At the DFT (PBEsol) level, Sn2Pb2GeSTe4 (Imm2, orthorhombic) (+1% biaxial strain in the (001) plane, other dimensions held) shows a directional harmonic mean hole mass ⟨1/m_h*⟩⁻¹ of 0.096 m0, a strain energy per atom of 2.220 meV/atom and a mean in-plane stress σ_∥ (positive = tensile) of 1.267 GPa.

According to rMGGAC, Cs3KAg2P2 (Pm, monoclinic) has a directional harmonic mean hole mass ⟨1/m_h*⟩⁻¹ of 1.981 m0.